First-principles data

Formula	Symmetry	Method	Result
sulvanite Cu3NbTe4	P-43m	GW (G₀W₀@r²SCAN)	theoretical minimum direct band gap 1.96 eV; quasiparticle weight at the valence band maximum 0.74; quasiparticle residue at the bottom of the conduction band 0.74; theoretical energy gap including spin-orbit interaction 1.43 eV; theoretical spin-orbit-corrected direct band-gap energy 1.96 eV
Zr4GaC3	P6_3/mmc	r²SCAN	elastic constant C11 361 GPa; elastic constant C12 86.6 GPa; elastic constant C13 83.4 GPa; elastic constant C33 294 GPa; elastic constant C44 118 GPa
Sr2Rh5Zn12	R-3m	r²SCAN	mean atomic volume 17 Å³/atom
ordered Sn0.5Ge0.5As	Ima2	r²SCAN	K_0 65 GPa
Zr3Ir2CuAl3	P-62m	r²SCAN	real part of the relative permittivity at 633 nm 0.74; imaginary part of the dielectric function at 633 nm 25
PtCu3Zn	C2/m	r²SCAN	NN Cu–Cu separation 2.51 Å; shortest Pt–Zn bond length 2.59 Å
RbSbF6	R-3	GW (G₀W₀@r²SCAN)	theoretical energy band gap 10.5 eV
RbCuMnBr6	C2	r²SCAN+U+rVV10	shortest Cu–Br bond length 2.40 Å; shortest Mn–Br bond length 2.45 Å; shortest Rb–Br bond length 3.33 Å